First-principles data

CaMg2GaN3 in R3m by r2SCAN → electronic part of the relative permittivity (ε_el) 5.71, min ω_opt(Γ) 139 1/cm, highest zone-centre phonon wavenumber with the longitudinal-optical (LO) correction 746 1/cm, average polar-mode frequency ⟨ω⟩ 294 1/cm
LiSr₂PdH₆ in P4/mmm by r2SCAN → heat of formation -0.6 eV/atom
YRu3B2 in P6/mmm by r2SCAN → Allen-Dynes logarithmic average frequency ω_ln calculated with the r2SCAN functional 14.8 meV, intrinsic London penetration depth calculated with r²SCAN 56 nm, intrinsic coherence length ξ_0 from r²SCAN 100 nm, relative width of the superconducting gap distribution on the Fermi surface (r2SCAN functional) 110 %, electron–phonon coupling constant times mean square phonon energy 394 meV²
CaSn₆Te₂ in P3̄m1 by PBEsol → volume per atom 30 Å³ per atom